Computed values

crystal  space group  case  theory  remark  result
disilicon dinitride oxide (Si2N2O)  Cmc21, #36  Al substituting for Si (Al(Si)), charge +1, spin 1, about C1 symmetry, nucleus: N with 2 Si at 1.69 to 1.71 Å and 1 Al at 1.79 Å, 2.9 Å from the atom with the most spin  DD-PBE0 on HSE06 geometries  -  a_iso(¹⁴N) 3.37 MHz; ¹⁴N dipolar HFCC A_dip (A∥ = A_iso + 2A_dip) 1.51 MHz; ¹⁴N nuclear quadrupole coupling constant -1.35 MHz; net spin within the atom's Voronoi cell 0.059 electrons
β-silicon nitride  P63/m, #176  C substituting for N (C(N)), charge 0, spin 1/2, on the N site with 3 Si at a mean 1.73 Å, about C3h symmetry, nucleus: N with 3 Si at 1.74 Å, 2.84 Å from the atom with the most spin, mean of 2 alike  r2SCAN on HSE06 geometries  in a test radical the isotropic part was over 25% off the all-electron value  a_iso(¹⁴N) 8.79 MHz; ¹⁴N dipolar HFCC A_dip (A∥ = A_iso + 2A_dip) 3.80 MHz
alpha-gallium nitride  -  Fe–H complex (Fe(Ga)–H(i)), charge +1, spin 5/2, about C3v symmetry, nucleus: N with 4 Ga at 2.01 to 2.08 Å and 1 Fe at 2.21 Å, 2.21 Å from the atom with the most spin  DD-PBE0 on HSE06 geometries  -  a_iso(¹⁴N) 6.05 MHz; ¹⁴N dipolar HFCC A_dip (A∥ = A_iso + 2A_dip) 0.97 MHz; ¹⁴N nuclear quadrupole coupling constant 0.74 MHz; net spin within the atom's Voronoi cell 0.141 electrons
2H-aluminum nitride  -  N interstitial (N(i)), charge +2, spin 1/2, about C1 symmetry, nucleus: N with 1 N at 1.19 Å and 2 Al at 1.95 to 1.99 Å, part of the defect, 1.19 Å from the atom with the most spin  DD-PBE0 on HSE06 geometries  -  a_iso(¹⁴N) 0.50 MHz; ¹⁴N dipolar HFCC A_dip (A∥ = A_iso + 2A_dip) 17.4 MHz; ¹⁴N nuclear quadrupole coupling constant 5.21 MHz; net spin within the atom's Voronoi cell 0.265 electrons
m-hafnium oxide  -  N interstitial (N(i)), charge +2, spin 1/2, about C1 symmetry, nucleus: N with 2 O at 1.35 to 1.36 Å and 4 Hf at 2.40 to 2.93 Å, part of the defect and with the most spin  PBEsol on HSE06 geometries  -  a_iso(¹⁴N) 26.4 MHz; ¹⁴N dipolar HFCC A_dip (A∥ = A_iso + 2A_dip) 37.7 MHz; ¹⁴N nuclear quadrupole coupling constant 5.04 MHz; net spin within the atom's Voronoi cell 0.607 electrons
β-gallium oxide  C2/m, #12  N substituting for O (N(O)), charge +2, spin 1/2, on the O site with 3 Ga at a mean 1.91 Å, about C1 symmetry, nucleus: N with 1 O at 1.35 Å and 2 Ga at 1.95 to 2.10 Å, part of the defect and with the most spin  DD-PBE0 on HSE06 geometries  -  a_iso(¹⁴N) 34.0 MHz; ¹⁴N dipolar HFCC A_dip (A∥ = A_iso + 2A_dip) 36.5 MHz; ¹⁴N nuclear quadrupole coupling constant -5.18 MHz; net spin within the atom's Voronoi cell 0.695 electrons
HfZrO4  Pc  interstitial N, polar orthorhombic phase, Hf and Zr in alternate (001) planes, charge -2, spin 1/2, about C1 symmetry, nucleus: N with 1 O at 2.05 Å, 2 Zr at 2.11 to 2.27 Å and 2 Hf at 2.11 to 2.46 Å, part of the defect and with the most spin  DD-PBE0 on HSE06 geometries  this charge is never the stable one  a_iso(¹⁴N) 18.2 MHz; ¹⁴N dipolar HFCC A_dip (A∥ = A_iso + 2A_dip) 31.1 MHz; ¹⁴N nuclear quadrupole coupling constant 4.65 MHz; net spin within the atom's Voronoi cell 0.635 electrons
wurtzite zinc oxide  -  N interstitial (N(i)), charge +1, spin 1, about Cs symmetry, nucleus: N with 1 O at 1.25 Å and 2 Zn at 2.07 Å, part of the defect and with the most spin  HSE06  -  a_iso(¹⁴N) 18.7 MHz; ¹⁴N dipolar HFCC A_dip (A∥ = A_iso + 2A_dip) -17.0 MHz; ¹⁴N nuclear quadrupole coupling constant 1.89 MHz; EFG asymmetry parameter η 0.39; net spin within the atom's Voronoi cell 1.159 electrons; atomic s spin population ρs (PAW sphere) 0.027 electrons
monoclinic zirconia  P21/c, #14  N substituting for O (N(O)), charge 0, spin 1/2, on the O site with 3 Zr at a mean 2.09 Å, about C1 symmetry, nucleus: N with 3 Zr at 2.12 to 2.20 Å, part of the defect and with the most spin  HSE06  this charge is never the stable one  a_iso(¹⁴N) 15.6 MHz; ¹⁴N dipolar HFCC A_dip (A∥ = A_iso + 2A_dip) 35.9 MHz; ¹⁴N nuclear quadrupole coupling constant 6.58 MHz; EFG asymmetry parameter η 0.06; net spin within the atom's Voronoi cell 0.851 electrons; atomic s spin population ρs (PAW sphere) 0.016 electrons
4H-silicon carbide  P63mc, #186  N–N complex (N(i)–N(i)), 4H polytype, charge -1, spin 1/2, about C1 symmetry, nucleus: N with 1 C at 1.40 Å and 2 Si at 1.68 to 1.76 Å, part of the defect, 2.17 Å from the atom with the most spin  HSE06  this charge is never the stable one  a_iso(¹⁴N) 2.32 MHz; ¹⁴N dipolar HFCC A_dip (A∥ = A_iso + 2A_dip) 3.64 MHz; ¹⁴N nuclear quadrupole coupling constant 2.35 MHz; EFG asymmetry parameter η 0.82; net spin within the atom's Voronoi cell 0.067 electrons; atomic s spin population ρs (PAW sphere) 0.002 electrons
alpha-Al2O3  R-3c  C on O's site next to N on O's site, charge 0, spin 1/2, about C1 symmetry, nucleus: N with 1 C at 1.54 Å and 3 Al at 1.84 to 1.95 Å, part of the defect, 1.54 Å from the atom with the most spin  r2SCAN on HSE06 geometries  in a test radical the isotropic part was over 25% off the all-electron value  a_iso(¹⁴N) 5.09 MHz; ¹⁴N dipolar HFCC A_dip (A∥ = A_iso + 2A_dip) 4.70 MHz
hexagonal boron nitride  -  H–H complex (H(i)–H(i)), at the measured lattice, charge -1, spin 1/2, about C2h symmetry, nucleus: N with 3 B at 1.44 to 1.46 Å, 3.15 Å from the atom with the most spin, mean of 4 alike  DD-PBE0 on HSE06 geometries  this charge is never the stable one  a_iso(¹⁴N) 0.09 MHz; ¹⁴N dipolar HFCC A_dip (A∥ = A_iso + 2A_dip) 0.27 MHz; ¹⁴N nuclear quadrupole coupling constant -0.19 MHz; net spin within the atom's Voronoi cell 0.004 electrons